First-principles data

Experimentally, SnPtMn (F-43m) has a saturation moment per atom of 1.17 μB (C1b). At the r²SCAN level, C1b SnPtMn shows a magnetic moment of 1.31 μB per atom. According to r²SCAN, hexagonal FeY8 (P-62m) has a magnetic moment of 0.16 μB per atom.